Crystal, Symmetry, System, Theory, Electronic density of states near the Fermi level (within about 0.4 eV) [states/eV per atom]
monoclinic Al5 Ga1 N2 P1 Sb3, "Cm, monoclinic", -, r2SCAN, 0.090
4Hb-TaSe2, "P63/mmc, hexagonal", "-2.4% [11-20] uniaxial strain, lateral dimensions fixed", MS0, 0.517
triclinic Mo4 Se10 Ta1, "P1, triclinic", at 4.5 gigapascals, HSE06+D3(BJ), 0.223
V3IrRh, Cmmm, -, r2SCAN, 0.972